First-principles data

Calculations on Ba2YAsO6 (space group Fm-3m) (temperature: 300) with Boltzmann equation in PET-MAD, on a structure that the potential relaxed and DFT didn't yield a share of the lattice thermal conductivity that is tunnelling between modes at 300 K by the Boltzmann equation in a learned potential of 2.28 %, a share of the heat-carrying phonons' scattering that is by four-phonon collisions at 300 K by the Boltzmann equation in a learned potential of 7.7 %, a free path beyond which half of the heat is carried at 300 K by the Boltzmann equation in a learned potential of 34.2 nm, a lattice thermal conductivity along a at 300 K by the Boltzmann equation in a learned potential of 10.51 W/(m K), a lattice thermal conductivity along b at 300 K by the Boltzmann equation in a learned potential of 10.51 W/(m K) and a lattice thermal conductivity along c at 300 K by the Boltzmann equation in a learned potential of 10.51 W/(m K).